{"formula": "In3Ga5Al2Sb10", "sg": "Pm", "xc": "PET-OMAD-S (machine-learned potential)", "B0 [GPa]": 47}
{"formula": "PtPdGeSi", "sg": "Pmc21", "case": "(010) surface, t_film = 18.3 Å", "xc": "MS2", "E_vac − EF [eV]": 4.3}
{"formula": "HfZrTi2N4", "sg": "I-4m2", "xc": "PBEsol", "density of electronic states g(E) within roughly 0.4 eV on either side of the Fermi level [states/eV per atom]": 0.406}
{"formula": "Sn3Si7", "sg": "R3m", "case": "As substituting for Si (site 7 of 7), 4.76% As", "xc": "LDA", "density of electronic states g(E) within roughly 0.4 eV on either side of the Fermi level [states/eV per atom]": 0.116}
{"formula": "HfPtS2Te2", "sg": "Pm", "case": "S-site P (next to 1 Hf and 2 Pt), 1/8 substitution", "xc": "PET-OMat-S (machine-learned potential)", "remark": "doubtful: it includes the strain energy of another functional's geometry", "energy of substitution [eV]": 0.9}
{"formula": "SnSi2GeO8", "sg": "P2", "xc": "PBEsol", "B0 [GPa]": 253}
{"formula": "GaAl7N8", "sg": "Cm", "case": "neutral vacant Al site (site 6 of 7), 32-site supercell", "xc": "LDA", "remark": "doubtful: the moment doesn't fit the electron count, so bands are partly filled on this k-mesh", "total magnetic moment per cell [μ_B]": 1.157, "max. atomic spin moment ms [μ_B]": 0.348}
{"formula": "titania", "sg": "Pnma", "case": "(001) surface, t_film = 18.0 Å", "xc": "r²SCAN", "γ_surf [J/m^2]": 0.9, "experimental value": "TiO2 (rutile, P42/mnm): mean surface energy 2.2 J/m² (surface enthalpy)"}
{"formula": "Ta3NbC4", "sg": "Pm-3m", "xc": "PBE", "B0 [GPa]": 319}
{"formula": "SnGeSb2Te5", "sg": "Cm", "case": "(010) surface, t_film = 6.2 Å", "xc": "vdW-DF-cx", "EA [eV]": 3.7}
{"formula": "CdZn2Se3", "sg": "P3m1", "case": "(11-20) surface, t_film = 6.1 Å", "xc": "HSE06@PBE", "calculated energy band gap [eV]": 2.8}
{"formula": "LuGaO3", "sg": "R3c", "case": "(11-20) surface, t_film = 5.4 Å", "xc": "r²SCAN", "ionization energy [eV]": 6.6}
{"formula": "Bi2Sb2S3Te3", "sg": "Cm", "xc": "PET-OMat-S+D3(BJ) (machine-learned potential)", "B0 [GPa]": 38}
{"formula": "CdIn4As4S", "sg": "R3m", "case": "(11-20) surface, t_film = 8.7 Å", "xc": "HSE06", "calculated minimum direct band gap [eV]": 1.463}
{"formula": "Ga4Al3BN4As4", "sg": "P3m1", "case": "As-site Se (next to 3 Al and 1 Ga), 1/8 substitution", "xc": "PBEsol", "density of electronic states g(E) within roughly 0.4 eV on either side of the Fermi level [states/eV per atom]": 0.109}
{"formula": "InAl2Sb3", "sg": "P3m1", "case": "(11-20) surface, 6.7 Å film", "xc": "PBE", "calculated energy band gap [eV]": 0.2}
{"formula": "SrPd2As2", "sg": "I4/mmm", "case": "(100) surface, t_film = 6.5 Å", "xc": "optB88-vdW", "density of electronic states g(E) within roughly 0.2 eV on either side of the Fermi level [states/eV per atom]": 0.509}
{"formula": "Ga2PAs", "sg": "Cm", "xc": "PET-OMAD-S (machine-learned potential)", "V/N [Å^3/atom]": 21}
{"formula": "Al2NP", "sg": "P3m1", "case": "(11-20) surface, t_film = 8.7 Å", "xc": "PBE", "γ_surf [J/m^2]": 0.3}
{"formula": "MgHgCd2Te4", "sg": "I-4", "xc": "PBEsol", "hole eff. mass (directional harmonic avg.) [m_0]": 0.155, "G_Hill [GPa]": 13.31, "polycrystalline Young's modulus (Hill) [GPa]": 35.94, "Γ-point frequency of the computational cell's topmost phonon branch [cm-1]": 243.7, "formation energy referenced to the I-42d phases of MgCdTe2 and HgCdTe2 [meV per atom]": 3.562, "Poisson's ratio (Hill)": 0.350}
{"formula": "RuNiGe2", "sg": "P21/m", "xc": "PET-OMat-S (machine-learned potential)", "lowest zone-centre optic mode frequency (negative when imaginary) [cm-1]": 94.76}
{"formula": "MoReS2Te2", "sg": "Imm2", "case": "neutral vacant Re site, supercell size: 24 atoms, reference: pure elements", "xc": "r²SCAN", "ΔEf [eV]": 2.4}
{"formula": "CuBi", "sg": "P63/mmc", "case": "(11-20) surface, t_film = 6.5 Å", "xc": "PBE+D3", "γ_surf [J/m^2]": 0.9}
{"formula": "gold", "case": "neutral interstitial O, supercell size: 27 atoms, reference: pure elements", "xc": "rVV10", "remark": "doubtful: it includes the strain energy of another functional's geometry", "ΔEf [eV]": 1.5}